Computed values

Formula	Space group	System	Theory	Result
AsGaNiPd	Pmn2₁	Pt on the Pd site (Pt_Pd), 1 in 8	r²SCAN	energy of substitution -0.19 eV
Ba₆GeI₄Si(010) surface	Fdd2	3.6 Å film	HSE06@PBE	VBM depth below vacuum 2.81 eV
Sc4InN5	I4/m	-	PBE	volume 11.8 A^3/atom
LuAgSe2	P212121	(001) surface, 6.7 Å film	PBEsol	VBM depth below vacuum 6.08 eV